Simulation summary

| formula | space group | case | functional | remark | result | experiment |
|---|---|---|---|---|---|---|
| SnO | Pmn21 | Bi substituting for Sn, 6.25% Bi | DFT (LDA) | doubtful: it relaxed to a cell whose proportions differ from the given one's by over 8% | computed largest spacing between adjacent energy levels near the Fermi level 1.037 eV; computed highest occupied to lowest unoccupied eigenvalue gap 0.000 eV | undoped SnO (P4/nmm): band gap = 0.7 eV (indirect, approximate) |
| Ga₂Al₃(010) surface | C2/m | 10.3 Å thick film | DFT-PBEsol | - | E_vac − EF 4.12 eV | - |